{"compound": "TiZr/amorphous ZrO₂ gate stack", "method": "r2SCAN", "remark": "a learned potential made the glass", "work function of the parted electrode [eV]": 3.469, "unrelaxed work of separation [J/m²]": 4.508}